Calculated properties

We ran PBEsol ΔSCF on r2SCAN+rVV10 geometries on a surface Ga atom (bonded to 3 O, and to C of the adsorbate; 1.2 Å below the adsorbate-free surface's top heavy atom) beside intact adsorbed CF2 on clean amorphous InGaZnO$_{4}$ surface (coverage 0.86 per nm²) (remark: its lab check passed, but had no case like this; one small patch, and a learned potential made the glass; at best metastable, as a reacted form is lower; a bond of the surface opens) and found that its core-level Ga 2p3/2 binding-energy shift (relative to the substrate's own line) is 0.36 eV.